Calculated properties

- Y-Cu-Zn compound YCu4Zn2 [I4/mmm]: HSE calculated E_g 0.00 eV
- Si2CGe [Pmm2], -0.75% axial strain in the [010] direction: DFT-LDA calculated E_g 0.00 eV
- KNbO3 [Amm2], +1.6% biaxial strain in the (010) plane, other dimensions held: r2SCAN+D3(BJ)-ATM calculated E_g 2.50 eV
- tin molybdenum sulfide (SnMoS4) [Amm2]: PBEsol+DMFT calculated E_g 0.00 eV
- tantalum molybdenum tungsten sulfide (Ta2MoWS8) [P1]: mBEEF (remark: doubtful: the cells may differ in a second way, such as a distortion that only some of them made, so their differences needn't come from the stated change) calculated E_g 0.00 eV
- Mg-Pt-Pd compound MgPtPd2 [P4/mmm]: HSE03 calculated E_g 0.00 eV
- orthorhombic SiS2 [Ibam], -3% uniaxial strain along [100]: HSE06+D3 calculated E_g 4.00 eV
- Al2WO6 [P-31m], at 10 GPa: HSE calculated E_g 3.91 eV